r²SCAN gives monoclinic Ta3SeS3 (Cm, monoclinic) (remark: doubtful: it includes the strain energy of another functional's geometry) a ΔE_mix vs. C2/m Ta3S4 and C2/m Ta3Se4 of -0.953 meV per atom.